DFT results

crystal	system	method	remark	core-level Cu 2p3/2 binding energy (from the Fermi level, calibrated to one measured line) [eV]	core-level Cu 2p3/2 binding-energy shift (relative to the substrate's own line) [eV]
clean Cu(111) surface	surface Cu atom (bonded to 9 Cu, and to Ru of the adsorbate; 0.2 Å below the adsorbate-free surface's top heavy atom) beside the adsorbed product of the step RuCp2 → Ru(C5H5)* + C5H5*, coverage = 1.14/nm2	PBEsol ΔSCF on r²SCAN+rVV10 geometries	its lab check passed, but had no case like this; the product may have lower forms	932.88	0.07